DFT results

| Formula | Space group | Functional | Result |
|---|---|---|---|
| Sc4SbTe3 | Cmmm, #65 | r²SCAN+rVV10 | minimum scandium–antimony bond distance d_min 2.86 Å; minimum scandium–tellurium bond distance d_min 2.93 Å |
| Sr2PtCuP2 | P-6m2, #187 | r2SCAN | minimum copper–phosphorus bond distance d_min 2.36 Å; minimum platinum–phosphorus bond distance d_min 2.36 Å; minimum strontium–phosphorus bond distance d_min 3.22 Å |
| Ca2Rh2Ge | C2/c, #15 | r2SCAN | intensity reflection coefficient at 450 nm 51 %; intensity reflection coefficient at 550 nm 52 %; intensity reflection coefficient at 633 nm 51 %; intensity reflection coefficient at 650 nm 51 % |
| BaO3 | Aea2, #41 | r²SCAN with spin–orbit coupling | r²SCAN energy gap with spin-orbit interaction 3.00 eV |
| Sr2AgIn2 | C2/m, #12 | r2SCAN | mean atoms-in-molecules (AIM) charge on Sr 1.33 e; mean atoms-in-molecules (AIM) charge on Ag -0.87 e; mean atoms-in-molecules (AIM) charge on In -0.89 e |
| Sc3Ga | Immm, #71 | r2SCAN | volume per atom 22 Å^3/atom |
| rocksalt HgTe | - | r²SCAN+rVV10 | 5d-projected local density of states at the Fermi level per eV per mercury atom 0.081; 5s-projected local density of states at the Fermi level per eV per tellurium atom 0.007; 5p-projected local density of states at the Fermi level per eV per tellurium atom 0.96 |
| KOs2O8 | P-1 | r²SCAN+rVV10 | formation energy per atom -1.2 eV/atom |